Calculated properties

At the MACE-MPA-0 (machine-learned potential) level, the (110) surface plane of AlPtMnTi (F-43m) (6.3 Å thick) shows a surface formation energy of 1.77 J/m².

At the r2SCAN meta-GGA level, the (11-20) surface plane of ZnCuBa2 (R3m) (4.5 Å thick) shows a density of states within about 0.2 eV of the Fermi energy of 0.881 states/eV per atom.

At the MS1 level, Ta5B2Si (Fmmm) shows a density of states within about 0.4 eV of the Fermi energy of 0.331 states/eV per atom.

At the rev-vdW-DF2 level, a (10-10) film of Zn2Cu7 (ca. 12 Å thick) shows a density of states within about 0.2 eV of the Fermi energy of 0.355 states/eV per atom.

At the GAM level, a neutral vacancy on the Zn sublattice (site 1 of 2) in Zn2AgBa (R3m) (32 atoms per supercell, pure elements as reference) (remark: doubtful: it includes the strain energy of another functional's geometry) shows a formation enthalpy of 0.15 eV.

According to DFT (PBEsol), the (0001) surface plane of Cu2NiMg4 (R-3m) (21.0 Å thick) has a WF of 3.40 eV.

At the DFT (PBEsol) level, the (100) surface plane of Ga2CuPtCa (P4/nmm) (6.4 Å thick) (remark: doubtful) shows a density of states within about 0.2 eV of the Fermi energy of 0.386 states/eV per atom.

According to DFT (PBEsol), a (110) film of PbPtHf (roughly 11 Å in thickness, outermost Pb sites occupied by Sn) has a density of states within about 0.2 eV of the Fermi energy of 0.545 states/eV per atom.

At the WC level, the (10-10) surface plane of Zn6Nb2Ti (P6/mmm) (6.3 Å thick) shows a WF of 4.46 eV.

According to BEEF-vdW, Ga2AlIn2Sc2N7 (Cm) (remark: doubtful) has a reciprocal of the direction-averaged inverse hole effective mass of 0.944 mₑ.

At the r2SCAN meta-GGA level, Cu-site Ag in Al5Cu (P-3m1) (1/4 substitution) shows a density of states within about 0.4 eV of the Fermi energy of 0.374 states/eV per atom.

At the r2SCAN meta-GGA level, Hg-site Bi (next to 2 Se and 2 Te) in ordered Cd0.5Hg0.5Se0.75Te0.25 (P1) (1/8 substitution) shows a unit-cell edge length a of 4.442 Å, a lattice parameter b of 7.793 Å, a lattice constant c of 7.700 Å, a mean distance between the dopant and its 4 nearest neighbours of 2.923 Å and a volumetric strain based on volume per atom of 2.349 %.

According to DFT (PBEsol), PuLa3Br12 (P-6) has a cell volume per atom of 29.7 Å³/atom.

At the DFT (PBEsol) level, Ir5W4Ta (P4/mmm) shows a compression modulus of 350 GPa.

At the DFT (PBEsol) level, Sr substituting for La in La2IrIn8 (Cmmm) (1 in 6) shows a density of states within about 0.4 eV of the Fermi energy of 0.409 states/eV per atom.

According to rev-vdW-DF2, CrSb3S8 (R-3m) has a density of states within about 0.4 eV of the Fermi energy of 0.298 states/eV per atom, a spin polarisation near the Fermi level of -10.37 % and a max. atomic spin moment ms of 2.053 Bohr magnetons.